α-cristobalite SiO2(101) with a single-silanol density of 4.9 nm⁻², reaction O-Ti(C5H5)(NMe2)2* + NH3 → O-Ti(C5H5)(NH2)(NMe2)* + HNMe2 (co-reactant's ligand exchange; following O-H* + TiCp(NMe2)3 → O-Ti(C5H5)(NMe2)2* + HNMe2; the grafted Ti is bonded to one O of the surface), simulation box cross-sectional area: 1.63 nm2 / transition-state theory on HSE06-D3(BJ)//r²SCAN+rVV10 (remark: r2SCAN+rVV10 missed its lab check on barriers; a higher saddle may lie on the way) / log10 of the rate constant (s⁻¹) for reaction from the adsorbed state at 300 °C: 2.0 / log10 of the rate constant (s⁻¹) for reaction from the adsorbed state at 400 °C: 3.4